According to DFT-r2SCAN, trigonal Al6GaZn8 in P-3 has a product of resistivity and electron mean free path along the least favourable axis of 10.5 ×10⁻¹⁶ Ω m².
According to DFT-r2SCAN, FeSbTe in Pmn21 has a product of resistivity and electron mean free path along the least favourable axis of 209 ×10⁻¹⁶ Ω m².
According to DFT-r2SCAN, tetragonal Au4CuMg5 in P4/mmm has a product of resistivity and electron mean free path along the least favourable axis of 10.4 ×10⁻¹⁶ Ω m².
According to DFT-r2SCAN, orthorhombic Co2PtTi2 in Cmcm has a product of resistivity and electron mean free path along the least favourable axis of 119 ×10⁻¹⁶ Ω m².
According to DFT-r2SCAN, monoclinic Ag2Cu4Sr3 in C2/m has a product of resistivity and electron mean free path along the least favourable axis of 23.9 ×10⁻¹⁶ Ω m².
At the DFT-r2SCAN level, tetragonal PtZn8 in I4/mmm shows a product of resistivity and electron mean free path along the least favourable axis of 11.6 ×10⁻¹⁶ Ω m².
At the DFT-r2SCAN level, orthorhombic InNi2Sc6 in Immm shows a product of resistivity and electron mean free path along the least favourable axis of 38.8 ×10⁻¹⁶ Ω m².
According to DFT-r2SCAN, Ti4Sn2N in I4/mmm has a product of resistivity and electron mean free path along the least favourable axis of 19.3 ×10⁻¹⁶ Ω m².
According to DFT-r2SCAN, orthorhombic Ni6Pt6Y in Immm has a product of resistivity and electron mean free path along the least favourable axis of 22.5 ×10⁻¹⁶ Ω m² and a spin polarization P of the electric current of 44 %.
According to DFT-r2SCAN, monoclinic La8PtSn2 in C2/m has a product of resistivity and electron mean free path along the least favourable axis of 39.4 ×10⁻¹⁶ Ω m².
According to r²SCAN+rVV10, tetragonal BiIrNSr2 in P4/mmm has a product of resistivity and electron mean free path along the least favourable axis of 49.0 ×10⁻¹⁶ Ω m².
According to DFT-r2SCAN, hexagonal Al4Sr3Zn2 in P-6m2 has a product of resistivity and electron mean free path along the least favourable axis of 25.6 ×10⁻¹⁶ Ω m².
At the DFT-r2SCAN level, orthorhombic AuGa3Hf4 in Pmm2 shows a product of resistivity and electron mean free path along the least favourable axis of 46.6 ×10⁻¹⁶ Ω m².
At the r²SCAN+rVV10 level, triclinic C18H12AuS12 in P-1 shows a product of resistivity and electron mean free path along the least favourable axis of 296 ×10⁻¹⁶ Ω m² and a spin polarization P of the electric current of 5 %.
According to DFT-r2SCAN, tetragonal Al3Ga4La2Mg in P-4m2 has a product of resistivity and electron mean free path along the least favourable axis of 27.3 ×10⁻¹⁶ Ω m².
At the DFT-r2SCAN level, orthorhombic Nb2Ru2Zn in Cmcm shows a product of resistivity and electron mean free path along the least favourable axis of 27.9 ×10⁻¹⁶ Ω m².